Simulation summary

Compound; Symmetry; Case; Functional; Result
LaHg₂ intermetallic; No. 191; -; LDA; "density of states N(E) averaged over approximately EF ± 0.2 eV 0.677 states/eV per atom; Fermi velocity averaged over the Fermi surface 5.581 10⁵ m/s"
hafnium vanadium niobium nitride HfV₂NbN₄; No. 187; -; vdW-DF-cx; density of states N(E) averaged over approximately EF ± 0.2 eV 0.264 states/eV per atom
titanium tungsten nitride TiWN₂; No. 187; -; GGA-PBE; "density of states N(E) averaged over approximately EF ± 0.2 eV 0.211 states/eV per atom; Fermi velocity averaged over the Fermi surface 2.361 10⁵ m/s"
γ-vanadium dihydride; -; -; r²SCAN; "density of states N(E) averaged over approximately EF ± 0.2 eV 0.463 states/eV per atom; Fermi velocity averaged over the Fermi surface 3.501 10⁵ m/s"
ε-hafnium(II) hydride; No. 139; -0.8% (001) biaxial strain; RPBE; "density of states N(E) averaged over approximately EF ± 0.2 eV 0.213 states/eV per atom; Fermi velocity averaged over the Fermi surface 4.215 10⁵ m/s; ΔE vs. the undeformed cell 0.947 meV per atom; mean biaxial stress (tension positive) -1.285 GPa"
gamma-TiCu; -; -1.2% (110) biaxial strain; GGA-PBE; "density of states N(E) averaged over approximately EF ± 0.2 eV 0.611 states/eV per atom; Fermi velocity averaged over the Fermi surface 3.778 10⁵ m/s; ΔE vs. the undeformed cell 4.039 meV per atom; mean biaxial stress (tension positive) -3.328 GPa"
D022 NbGa₃; -; -1.5% (001) biaxial strain; GGA-PBEsol; "density of states N(E) averaged over approximately EF ± 0.2 eV 0.163 states/eV per atom; Fermi velocity averaged over the Fermi surface 3.747 10⁵ m/s; Drude plasma energy ħω_p averaged over directions 2.405 eV; Drude plasma frequency for light polarized in the basal plane 2.283 eV; ħω_p,c 2.633 eV; direction-averaged ρλ 43.40 10⁻¹⁶ Ω m²"
ordered Ta₀.₅Nb₀.₅Mo; No. 225; -; GGA-PBE; "density of states N(E) averaged over approximately EF ± 0.2 eV 0.613 states/eV per atom; Fermi velocity averaged over the Fermi surface 7.646 10⁵ m/s"